DFT results

When a neutral C-on-N antisite (C_N) (site 2 of 3) in trigonal C3Hf5N3Zr (#156) (36-atom cell) is calculated with r2SCAN+SOC, the density of states within about 0.4 eV of the Fermi level is 0.200 states/eV per atom.